Computed values

r²SCAN predicts that orthorhombic Hf2ZnGe4 (space group Cmcm, orthorhombic) has an imaginary part of the interband dielectric function at 0.5 eV of 72, an imaginary part of the interband dielectric function at 0.75 eV of 45, an imaginary part of the interband dielectric function at 1 eV of 34, an imaginary part of the interband dielectric function at 1.25 eV of 30, an imaginary part of the interband dielectric function at 1.5 eV of 29 and an imaginary part of the interband dielectric function at 2 eV of 28.
r²SCAN predicts that rhombohedral Li2CrO4 (lithium chromate) (space group R-3, rhombohedral) has a Cr 3d orbital occupancy per atom of 3.9, a centroid of the occupied Cr 3d PDOS (E_VBM = 0) of -3.47 eV, an O 2p orbital occupancy per atom of 4.8 and a centroid of the occupied O 2p PDOS (E_VBM = 0) of -1.83 eV.
r²SCAN+rVV10 shifted to the HSE06 gap predicts that monoclinic SiI2Br (space group C2/m, monoclinic) has an index of refraction at 589 nm for light polarized 4° from the c-axis of 1.93, a refractive index at 589 nm for light polarized almost perpendicular to the bc plane of 2.10 and a refractive index nb at 589 nm of 2.18.
r²SCAN+U shifted to the HSE06 gap gives Sr2MoO4 (space group Pbca) a n (E ∥ a, λ = 589 nm) of 2.29, a refractive index nb at 589 nm of 2.22 and a refractive index nc at 589 nm of 2.30.